crystal, case, theory, remark, IR intensity per cell with the field normal to the surface [km/mol]
amorphous SiO2 with 4.1 OH per nm², "band of the C-C stretch of CH bonded to two C and Hf (the lower in wavenumber of 2 such; one mode per cell) at the reacting site before the step O-H* + O-Hf(C5H5)(NMe2)2* → (O)2Hf(C5H5)(NMe2)* + HNMe2 (earlier: HfCp(NMe2)3 binds at O-H and loses NMe2 as HNMe2), 1.5 nm² cell", r2SCAN+rVV10, "not checked against measurements; one small patch, and a learned potential made the glass", 0.3